Calculated properties

We ran r²SCAN on RbIrF8 [C2] and found that its largest atomic moment is 1.17 μB, its magnetisation is 0.00 T and its lead of parallel spins over the best other order is -3 meV per magnetic atom.
We ran r²SCAN on Na2MnFeO4 [P2/c] (remark: the magnetic order is undecided) and found that its largest atomic moment is 3.84 μB, its magnetisation is 0.00 T and its lead of parallel spins over the best other order is -82 meV per magnetic atom.
When LiNi3FeO5 [Cm] is calculated with r2SCAN+U, the largest atomic moment is 3.92 μB, the magnetisation is 0.00 T and the lead of parallel spins over the best other order is -92 meV per magnetic atom.
We ran r2SCAN+rVV10 on HgBeCrF4 [P42/mmc] and found that its largest atomic moment is 2.81 μB, its magnetisation is 0.00 T and its lead of parallel spins over the best other order is -241 meV per magnetic atom.
We ran r2SCAN+U on MnIrF6 [P-1] and found that its largest atomic moment is 4.14 μB, its magnetisation is 0.00 T and its lead of parallel spins over the best other order is -4 meV per magnetic atom.
When Tl2Ba3Fe3O12 [P1] is calculated with r2SCAN+U, the largest atomic moment is 3.89 μB, the magnetisation is 0.00 T and the lead of parallel spins over the best other order is -19 meV per magnetic atom.
When MnTi2GeO6 [R3] is calculated with r2SCAN+U, the largest atomic moment is 4.20 μB, the magnetisation is 0.00 T and the lead of parallel spins over the best other order is -1 meV per magnetic atom.
When LiMoF5 [P4/n] is calculated with r²SCAN, the largest atomic moment is 1.04 μB, the magnetisation is 0.00 T and the lead of parallel spins over the best other order is -55 meV per magnetic atom.